Simulation summary

Mo15 Nb1 (Pm-3m, no. 221), neutral molybdenum vacancy defect (Vac_Mo) (site 2 of 4), 32-site supercell
functional: r2SCAN+D3(BJ)-ATM
DOS within ~0.4 eV of EF: 0.577 states/eV per atom